First-principles data

- LiTbSe2 (space group R-3m), (11-20) surface, 4.0 Å film: DFT-r2SCAN electron affinity 3.95 eV
- Co<sub>3</sub>FePd<sub>3</sub> (space group Imm2), (010) face, 3.5 Å thick film: DFT-PBEsol surface energy 2.30 J/m²
- Hf<sub>2</sub>S<sub>3</sub>Te (space group C2/m), freestanding sheet, 1-layer-thick film: HISS+SOC (remark: doubtful: this k-mesh is coarse for a metal) electron affinity 4.84 eV
- FeMn<sub>5</sub>, film, in (010) orientation,, thickness t ≈ 11 Å: DFT (LDA) (remark: doubtful) density of states within about 0.2 eV of the Fermi level 1.677 states/eV per atom, spin polarisation near the Fermi level 8.53 %, largest spin moment on one atom 0.996 μB
- Bi<sub>3</sub>In<sub>3</sub>SeTe<sub>5</sub> (space group Cm): DFT-PBEsol density 7.243 g/cm³, mean distance to the nearest neighbour 3.102 Å, lattice constant a 7.500 Å, lattice constant b 13.00 Å, lattice constant c 8.329 Å, β of the conventional cell 107.6 °
- GaGeNaO<sub>4</sub> (space group I-4), N<sub>O</sub>, 1 out of 20: DFT-r2SCAN net spin moment of the cell 1 μB, largest spin moment on one atom 0.693 μB
- Al<sub>3</sub>Ca<sub>2</sub>Si<sub>4</sub> (space group P2<sub>1</sub>): r²SCAN-L density of states within about 0.4 eV of the Fermi level 0.346 states/eV per atom
- TiSi2C3 (space group P3m1): DFT (LDA) hole mass (harmonic mean over directions) 0.738 m_e